Formula	Space group	System	Functional	Remark	Result
ligand-dissociation step Rh(cyclo[CCHCHCHCH])(C2H4)2* ⟶ Rh(C2H4)2* + cyclo[CCHCHCHCH]* at the Rh(100) surface	-	-	harmonic transition-state theory on r²SCAN+rVV10//rev-vdW-DF2	the same calculation in rev-vdW-DF2 missed its lab check on barriers; an adsorbate's ring lies on the surface, and has nearly left its metal; the saddle has no imaginary mode on a rigid slab	log10 of the forward rate constant in s⁻¹ (200 °C) 7.1; log10 of the forward rate constant in s⁻¹ (300 °C) 8.1; log10 of the forward rate constant in s⁻¹ (400 °C) 8.8
GaN	P6_3mc, no. 186	fluorine on the nitrogen sublattice at a threading edge dislocation with b = 1/3⟨11-20⟩, Burgers vector 1/3⟨11-20⟩, line along [0001], glide plane (1-100), core structure: 8 ring, one defect per 10.4 Å of line	r2SCAN	-	distance from F to its nearest atom (at the core, charge 0) 1.90 Å; Löwdin charge of F (at the core, charge 0) -0.40 e; distance of its best site from the core's centre (charge 0) 0.5 Å; excess Voronoi volume of its best site in the clean core (charge 0) 4.4 %